orthorhombic NaBi$_{3}$O$_{4}$Br$_{2}$ (space group Amm2, #38), (110) slab, 3.9 Å slab
functional: HISS
theoretical band gap: 4.06 eV

tetragonal Ba$_{3}$O$_{2}$ (space group I4$_{1}$md, #109), (110) slab, 8.2 Å slab
functional: HSE06
remark: doubtful: it includes the strain energy of another functional's geometry
surface energy: 0.23 J/m²

hexagonal IrAl$_{3}$ (space group P6$_{3}$/mmc, #194), iridium-site arsenic (AsIr), with 5.56% arsenic
functional: r²SCAN+SOC
density of states within about 0.4 eV of the Fermi level: 0.189 states/eV per atom

trigonal BaLa$_{2}$Se$_{3}$ (space group P$\bar{3}$m1, #164), (10$\bar{1}$0) slab, 11.3 Å slab
functional: HSE12
density of states within about 0.2 eV of the Fermi level: 0.346 states/eV per atom